We ran PBE0-D3(BJ)/SMD//B3LYP-D4 with no outer waters on the aqueous conversion of [Ti(C6H4O2)(H2O)4]⁺ (octahedral, doublet, ligand bound by 2 phenolic O) to [Ti(C6H5O2)(OH)(H2O)4]⁺ (octahedral, doublet, ligand bound by 1 phenolic O, protonated at phenolic O) (balanced by liquid water; ligand, in any protonation state: catecholate) (remark: not checked against measurements) and found that its ΔG⦵ at 25 °C is 10.2 kJ mol⁻¹.
When the reaction Zr-O + CH3OH → Zr-OCH3 + H-O of one molecule with one Zr-O bond in amorphous-phase ZrO2 (at the barrier top, for one 2.02 Å bond chosen for a low TS, joining the attacked Zr (6 O neighbours) and the leaving O (3 Zr neighbours, at 130° and 132° to the bond)) is calculated with r²SCAN+rVV10 (remark: a learned potential made the glass; other bonds change too; the attacked bond doesn't fully break), the imaginary normal-mode frequency with the remainder of the glass matrix immobilized is 451 cm⁻¹, the distance of the departing oxygen atom from the attacked zirconium atom is 2.21 Å, the distance between the attacked Zr and the O of the molecule is 2.43 Å, the O(molecule)–H(transferred) distance is 1.27 Å and the distance between the leaving-group oxygen and the transferring hydrogen is 1.16 Å.
When RhCl(CO)* → Rh(CO)* + Cl* on Rh(100) is calculated with RPBE//rev-vdW-DF2 (remark: this method puts whole depositions too far uphill), the energy of reaction with all species adsorbed separately is 0.22 eV.
We ran HSE06 (partly with r²SCAN force constants) + T-matrix and Boltzmann transport on P on Zn's site in zinc-blende ZnSe in F-43m (charge +1, no free-carrier scattering, 1e20 defects/cm³) (remark: the same calculation in r2SCAN missed its lab check on dopants that give free carriers; the defect's scattering is probably a little low; from a small supercell, whose images affect the defect strongly; rough, as an atom is too loosely held to be harmonic) and found that its drop in κ_lat at room temperature is 60 % and its added lattice thermal resistivity Δ(1/κL) at room temperature is 85 m K/kW.
When Al(CH3)3 adsorbed on (110)-oriented, Al/Rh-terminated RhAl after prior adsorption of 7.9 CH3 per nm² (periodic surface cell of 1.01 square nanometres) is calculated with rev-vdW-DF2 (remark: an adsorbed state may be short-lived), the net atoms-in-molecules (AIM) charge of the adsorbate is -0.01 e, the work function change upon adsorption, ΔΦ is 0.29 eV and the largest harmonic frequency of the adsorbed species is 2997 cm⁻¹.
When a Zn atom (bonded to 3 O and 1 H; to 4 O without the defect; 1.72 Å from the defect) at interstitial H (charge -1; as H on metal; nearest metals Ga at 1.7 Å, Zn at 1.7 Å, Zn at 2.7 Å, Ga at 3.3 Å and Ga at 3.3 Å) in InGaZnO4 with an amorphous structure is calculated with LAK on r²SCAN geometries (remark: such values missed their lab check; a learned potential made the glass; usually not the lowest form at this charge; includes a lasting rearrangement of the glass; the sign means little, as η is near 1), the ⁶⁷Zn NMR quadrupolar coupling parameter C_Q is 17.4 MHz.
We ran harmonic transition-state theory on r²SCAN+rVV10//rev-vdW-DF2 on the reaction Mo((CH3)3CN)2Cl2* → Mo((CH3)3CN)Cl2* + (CH3)3CN* on Mo(110) precovered with 2.3 (CH3)3CN per nm² (periodic surface cell of 1.75 square nanometres) (remark: the same calculation in rev-vdW-DF2 missed its lab check on clean surfaces' barriers; it may split as it lands; the barrier may be too high, as the path starts above the reactants' lowest state; may be too fast, as any rise to the separated fragments isn't counted) and found that its log10 of the forward rate constant in s⁻¹ at 200 °C is -4.0, its log10 of the forward rate constant in s⁻¹ at 300 °C is -1.1 and its log10 of the forward rate constant in s⁻¹ at 400 °C is 0.8.
We ran RPBE on r²SCAN geometries on vacancy-assisted Au migration in hexagonal tungsten carbide (WC) in No. 187 (replacing carbon, with a carbon-site vacancy as its partner) (remark: the same calculation in r2SCAN missed its lab check; an upper bound) and found that its activation energy of diffusion at a fixed vacancy concentration is 2.96 eV.
When the dissociation of adsorbed AlH2(acac) into adsorbed AlH2 and adsorbed acac on Al/Ru-terminated RuAl(110) (acac: acetylacetonate) is calculated with harmonic transition-state theory on rev-vdW-DF2 (remark: this method missed its lab check on barriers; only an estimate, as no saddle converged), the log10 of the forward rate constant in s⁻¹ at 200 °C is -14.0, the log10 of the forward rate constant in s⁻¹ at 300 °C is -9.7, the log10 of the forward rate constant in s⁻¹ at 400 °C is -6.7, the log10 of the backward rate constant in site⁻¹ s⁻¹ at 300 °C and unit coverages is 0.9 and the log10 of the reactive sticking coefficient at 300 °C is 0.0.
When SiH3CH3* → SiH2CH3* + H* on Si-terminated C54-TiSi2(111) with 8.8 Br/nm² preadsorbed (periodic surface cell of 1.36 square nanometres) is calculated with RPBE//rev-vdW-DF2 (remark: the layer has a lower arrangement that the search missed; the surface itself rearranges; the search may have missed a lower arrangement of the layer; may include a further rebuilding of the surface; the layer is metastable; it binds differently on the clean surface; the clean surface's value is doubtful), the transition-state energy relative to that on the clean surface, both referenced to the gas phase is 1.54 eV.
We ran LC-ωPBE-D3(BJ)/SMD//B3LYP-D4 on OH⁻ attack on the Ge-Ge bond of Ge(OGeH3)(GeH3)2-GeH3 in aqueous solution (cluster model of native-oxide-covered germanium) (3 additional explicit water molecules, 1 M etchant, direct pathway without adduct formation) (remark: this method missed its lab check; no saddle was found, so a constrained structure stands in for it) and found that its Gibbs free energy of the first transition state (Ge-O bond formation and Ge-Ge bond cleavage) relative to the separated reactants at 25 °C is 89.8 kJ mol⁻¹.
When a Ga atom (with a share of the trapped electrons; neighbours O at 1.96, 2.04, 2.07 and 2.17 Å; nearest metal Ga at 2.87 Å; 1.81 Å from the defect) at an O vacancy holding one H (charge -1; as H on metal; the missing O was bonded to 1 In and 2 Ga; nearest metals In at 1.8 Å, Ga at 1.8 Å, Ga at 2.4 Å, Ga at 3.2 Å and Ga at 3.3 Å) in amorphous In-Ga-Zn oxide (In:Ga:Zn = 1:4:1) is calculated with LAK on r²SCAN geometries (remark: such values missed their lab check; a learned potential made the glass; metals trap two of the electrons, and in HSE06 such forms are almost never as stable as charge +1), the C_Q(⁷¹Ga) is -9.1 MHz and the quadrupole asymmetry parameter η is 0.47.
We ran transition-state theory on r²SCAN+rVV10 on the reaction PH3(g) → PH2* + H* (dissociative adsorption) at the two atoms of one dimer (bare As and bare As) on clean AlAs(001)-c(4×4)β surface (central dimer of the block, 1.28 nm² supercell) (remark: this method missed its lab check on barriers) and found that its lg(r/s⁻¹) per vacant site for reaction from the gas phase at 400 °C and 1 Torr is -9.1, its lg(r/s⁻¹) per vacant site for reaction from the gas phase at 550 °C and 1 Torr is -6.8, its lg(r/s⁻¹) per vacant site for reaction from the gas phase at 700 °C and 1 Torr is -5.2, its log_10 k(400 °C) for barrier crossing by the adsorbed reactant (k in s⁻¹) is -1.6 and its log_10 k(550 °C) for barrier crossing by the adsorbed reactant (k in s⁻¹) is 0.9.
When the gas-phase ligand exchange SnH2Cl2 + BH3 → SnH3Cl + BH2Cl is calculated with ωB97M-V//ωB97X-D3(BJ) (remark: not checked against measurements), the 298 K activation enthalpy for the singlet channel measured from the separated-reactant asymptote is 0.8 kJ mol⁻¹.
We ran HISS on a regular Si-O bond in the interfacial region of orthorhombic HfO2(100) on amorphous SiO2 (0.6 Å into the amorphous SiO2 from interface 1, total charge 0, reaction: among the atoms of Si-O + H2O, a step that breaks Hf-O, Hf-O and O-H and forms Hf-O and O-H) (remark: one path at one site in one model; a more direct path may be much lower; not checked against measurements) and found that its ETS − EIS is 1.97 eV and its ETS − EFS is 0.41 eV.
We ran HSE06 on Ge on Y's site in cubic Y2O3 in Ia-3 (on the Y site with 6 O neighbours at a mean 2.28 Å, net spin 1 μB at charge 0 and 0 μB at charge -1) (remark: one charge is never the lowest (negative U)) and found that its generalised configuration coordinate offset ΔQ between the 0 and -1 charge states is 5.40 amu^½ Å and its ΔR_max between charge states 0 and -1 is 0.64 Å.